At the PBEsol level, GeO4Zr (Pmmn, no. 59) (remark: doubtful: it includes the strain energy of another functional's geometry) shows a formation energy per atom of -2.38 eV atom⁻¹. At the SevenNet-l3i5 (machine-learned potential) level, ordered Mg0.5Zn0.5Ga2O4 (F-43m, no. 216) shows a formation energy per atom of -1.95 eV atom⁻¹. At the MACE-MPA-0 (machine-learned potential) level, Cu5In3O4 (Cm, no. 8) shows a formation energy per atom of -0.55 eV atom⁻¹. At the SevenNet-l3i5 (machine-learned potential) level, ordered Ta0.4Nb0.6C (C2/m, no. 12) shows a formation energy per atom of -0.57 eV atom⁻¹. According to PBE, As2GaIn2P (P3m1, no. 156) has a formation energy per atom of -0.25 eV atom⁻¹. According to PBE, VNbC2 (P-6m2) has a formation energy per atom of -0.41 eV atom⁻¹. At the PET-OMat-S (machine-learned potential) level, Fe3Mn3Ni4 (P4/mmm, no. 123) shows a formation energy per atom of -0.02 eV atom⁻¹. According to LDA, ordered CdS0.5Se0.5 (Amm2, no. 38) (remark: doubtful: it includes the strain energy of another functional's geometry) has a formation energy per atom of -0.40 eV atom⁻¹.